DFT results

α-cristobalite SiO2(101) with 4.9 single silanols per nm², band of the antisymmetric deformation of CH3 bonded to Si (6 modes per cell) at the reacting site before the step O-SiMe3* + GaMe3 → O-GaMe2* + SiMe4 (earlier: SiMe3(NMe2) binds at O-H and loses NMe2 as HNMe2), 1.6 nm² cell; r²SCAN+rVV10 (remark: such values missed their lab check in r2SCAN+rVV10); harmonic wavenumber of the band's lowest mode: 1434 cm-1; harmonic wavenumber of the band's highest mode: 1465 cm-1; harmonic wavenumber (as seen by a field normal to the surface): 1460 cm-1; harmonic wavenumber (as seen by a field parallel to the surface): 1449 cm-1
β-Si3N4(0001) with OH and NH coverages of 6.0 and 6.0 nm⁻², band of the Si-O stretch of OH bonded to Si (4 modes per cell) at the reacting site before the step O-H* + Hf(NMe2)4 → O-Hf(NMe2)3* + HNMe2, 1.5 nm² cell; r²SCAN+rVV10 (remark: such values missed their lab check in r2SCAN+rVV10); harmonic wavenumber of the band's lowest mode: 913 cm-1; harmonic wavenumber of the band's highest mode: 929 cm-1; harmonic wavenumber (as seen by a field normal to the surface): 928 cm-1; harmonic wavenumber (as seen by a field parallel to the surface): 917 cm-1